First-principles data

* HfCd (space group P4/nmm): r2SCAN meta-GGA volume 21 Å^3/atom